Simulation summary

DFT-r2SCAN gives YTi3B8 (P6/mmm) an electronic DOS in a window of about ±0.4 eV centered on the Fermi energy of 0.176 states/eV per atom, a Voigt–Reuss–Hill shear modulus of 228.2 GPa, a Young's modulus (Voigt–Reuss–Hill average) of 513.2 GPa, an elastic tensor component C11 of 584.1 GPa, an elastic tensor component C12 of 48.29 GPa and an elastic tensor component C13 of 98.48 GPa. DFT-HSE06 gives cubic Ba₂LaTaO₆ (No. 225) a volume per atom of 16 Å³/atom. HISS gives tetragonal AgCo₂Al₃ (No. 123) a bulk elastic modulus of 147 GPa. rVV10 predicts that triclinic As₄S₇ (No. 2) has a volume per atom of 25 Å³/atom. DFT-r2SCAN gives rhombohedral Ba₃SiS₄O (No. 160) a formation energy of -2.2 eV atom⁻¹. DFT-HSE06 predicts that triclinic ordered CsSbSe₀.₅Te₁.₅ (No. 1) (remark: doubtful: it includes the strain energy of another functional's geometry) has a formation energy of -0.6 eV atom⁻¹. DFT-PBEsol gives orthorhombic ordered Hg₀.₂₅Zn₀.₇₅Se₀.₂₅S₀.₇₅ (No. 25) (remark: doubtful) a total (electronic + ionic) dielectric constant of 12. SG4 gives orthorhombic RhNiCuAl₃ (No. 38) an electronic DOS in a window of about ±0.2 eV centered on the Fermi energy of 0.363 states/eV per atom. DFT (LDA) predicts that MgCd2ZnSe4 (P-42m) has an average electron effective mass of 0.08 m_0. DFT-PBEsol gives tetragonal MgZr₂Ga (No. 123) a room-temperature resistivity of 28 μΩ-cm. PBEsol+U predicts that rhombohedral CuNO₃ (No. 167) has a bulk elastic modulus of 63 GPa. rev-vdW-DF2 predicts that rhombohedral Al₃BAs₄ (No. 160) (remark: doubtful: it includes the strain energy of another functional's geometry) has a formation energy of -0.2 eV atom⁻¹. DFT-PBEsol gives AgHg2GaS4 (I-42m) a volume per atom of 23 Å³/atom. DFT-PBEsol gives tetragonal ordered In₀.₅Al₀.₅P (No. 115) (at 2 gigapascals) a frequency of the lowest Γ-point optical mode (negative values denote imaginary frequencies) of 57.10 cm^-1. DFT-HSE06 predicts that full-Heusler MnCo₂Ge (remark: without LO-TO splitting) has a highest phonon wavenumber at q = 0 (without LO–TO splitting) of 279 cm^-1. HSE06+D3(BJ) predicts that orthorhombic NbVO₅ (No. 31) has a volume per atom of 13 Å³/atom. HSEsol predicts that MoPt2-type VPt2 (Immm) (-2.25% biaxial strain in the (010) plane, other dimensions held) (remark: without LO-TO splitting) has a highest phonon wavenumber at q = 0 (without LO–TO splitting) of 272 cm^-1. PET-MAD-S 1.6 (machine-learned potential) gives rhombohedral Mg₃Zr₂ (No. 166) (+2% isotropic strain within the (0001) plane) a volume per atom of 24 Å³/atom. r2SCAN+rVV10 gives trigonal Hf₂WS₃Te₃ (No. 156) an elastic tensor component C33 of 40.87 GPa, an elastic tensor component C44 of 13.20 GPa and a VRH Poisson's ratio of 0.218. DFT (LDA) gives tetragonal RuCu (No. 123) (remark: without LO-TO splitting) a highest phonon wavenumber at q = 0 (without LO–TO splitting) of 265 cm^-1. DFT-r2SCAN gives monoclinic TlInTi₂O₇ (No. 5) a volume per atom of 14 Å³/atom. DFT-r2SCAN gives monoclinic BeZn₅SSe₅ (No. 6) a hole effective mass (harmonic mean over directions) of 0.337 m_0. PET-OMAD-S (machine-learned potential) predicts that tetragonal Au₅In (No. 123) (remark: without LO-TO splitting) has a highest phonon wavenumber at q = 0 (without LO–TO splitting) of 147 cm^-1. DFT-PBEsol gives Rb2K3AgO2Te (Pmm2) (remark: without LO-TO splitting) a highest phonon wavenumber at q = 0 (without LO–TO splitting) of 538 cm^-1. MS2 predicts that rhombohedral RhCu (No. 166) has a calculated VBM–CBM gap of 0.0 eV. DFT-r2SCAN gives rhombohedral TlNO₃ (No. 160) (remark: doubtful: it relaxed to a cell whose proportions differ from the given one's by over 8%) an average electron effective mass of 1.47 m_0. DFT-HSE06 predicts that tetragonal CsK₂OI (No. 123) has a volume per atom of 34 Å³/atom. DFT-r2SCAN gives monoclinic Sr₃Ca₃GeO₈ (No. 12) (-1.5% isotropic strain within the (001) plane) a total (electronic + ionic) dielectric constant of 16. DFT-r2SCAN predicts that rock-salt ZrN (No. 225) has a λe-ph of 0.839 and an electron mean free path at 300 K of 4.785 nm. As measured, ZrN (Fm-3m) has an electron–phonon coupling constant of 0.67. r2SCAN+SOC gives rhombohedral V₂AuC (No. 160) an electronic DOS in a window of about ±0.2 eV centered on the Fermi energy of 0.637 states/eV per atom and a mean Fermi speed of 3.033 10⁵ m/s. vdW-DF-C09 predicts that fcc Ir (No. 225) has an electronic DOS in a window of about ±0.2 eV centered on the Fermi energy of 0.924 states/eV per atom and a mean Fermi speed of 7.912 10⁵ m/s. optB86b-vdW predicts that rhombohedral Sb₂S₂Se (No. 166) (-2.25% isotropic strain within the (0001) plane) has an average of the two in-plane principal stresses (tension taken as positive) of -2.346 GPa.